Calculated properties

crystal  system  theory  remark  result
gaseous AlH(iPr)  name: hydrido(isopropyl)aluminium  ωB97M-V//ωB97X-D3(BJ)  -  aluminum 3p content of the orbital vacated by vertical electron removal 48 %; aluminum 3s content of the orbital vacated by vertical electron removal 22 %; carbon 2p content of the orbital vacated by vertical electron removal 12 %; hydrogen 1s content of the orbital vacated by vertical electron removal 10 %; vacated-MO fraction outside the free atoms' occupied AO shells (vertical ionization) 6 %; rms radius of the orbital vacated by ionization without geometry relaxation 1.9 Å
gaseous AlH2(AsH3)  name: (arsine)dihydridoaluminium  ωB97M-V//ωB97X-D3(BJ)  -  aluminum 3p content of the orbital vacated by vertical electron removal 57 %; aluminum 3s content of the orbital vacated by vertical electron removal 18 %; hydrogen 1s content of the orbital vacated by vertical electron removal 14 %; vacated-MO fraction outside the free atoms' occupied AO shells (vertical ionization) 8 %; rms radius of the orbital vacated by ionization without geometry relaxation 1.9 Å
gaseous Al(OH2)  name: aquaaluminium  ωB97M-V//ωB97X-D3(BJ)  a structure keeps a stray imaginary mode  aluminum 3p content of the orbital vacated by vertical electron removal 95 %; vacated-MO fraction outside the free atoms' occupied AO shells (vertical ionization) 5 %; rms radius of the orbital vacated by ionization without geometry relaxation 2.2 Å